Calculated properties

r2SCAN+rVV10 run on free-standing (001) slab of polar orthorhombic (Pca21) HfO2 with 6 cation layers, polar axis c, with 2 × (F⁻ added on the positive face and O replaced by F on the negative face) per 26 Å² cell, faces named by its polarization as cut (remark: not checked against measurements; the film left that phase as it relaxed, and what it became depends on the search) finished: mean bond length of F bound to 2 cations (at the polarization's positive face) = 2.13 Å, mean Bader charge of F bound to 2 cations (at the polarization's positive face) = -0.75 e, mean bond length of O bound to 2 cations (at the polarization's positive face) = 1.96 Å, mean Bader charge of O bound to 2 cations (at the polarization's positive face) = -1.23 e, mean bond length of O bound to 3 cations (at the polarization's positive face) = 2.09 Å, mean Bader charge of O bound to 3 cations (at the polarization's positive face) = -1.30 e